Calculated properties

1. alpha-alumina, Cu_i-Mg_Al, charge +1, spin 1/2, about C1 symmetry, nucleus: Cu with 6 O at 1.94 to 2.09 Å, 1 Mg at 2.20 Å and 1 Al at 2.26 Å, part of the defect and with the most spin: r2SCAN on HSE06 geometries (remark: transition-metal guests' couplings missed their lab check; the orbital term is left out, and may be large) axial ⁶³Cu hyperfine coupling b (A∥ = a + 2b) -247 MHz
2. alpha-germanium, Cu_Ge, at the measured lattice, charge -2, spin 1/2, about Cs symmetry, nucleus: Cu with 4 Ge at 2.30 to 2.35 Å, part of the defect, 2.35 Å from the atom with the most spin: hybrid DFT (HSE06) (remark: transition-metal guests' couplings missed their lab check; probably depends on the cell's size; sensitive to the k-mesh; rough, as it's sensitive to the k-mesh; the orbital term is left out, and may be large) axial ⁶³Cu hyperfine coupling b (A∥ = a + 2b) 53.1 MHz
3. zinc-blende GaP in F-43m, Cu on Ga's site, charge 0, spin 1, about C3v symmetry, nucleus: Cu with 4 P at 2.27 to 2.32 Å, part of the defect and with the most spin: r2SCAN on HSE06 geometries (remark: transition-metal guests' couplings missed their lab check; sensitive to the k-mesh; rough, as it's sensitive to the k-mesh; the orbital term is left out, and may be large) axial ⁶³Cu hyperfine coupling b (A∥ = a + 2b) -28.5 MHz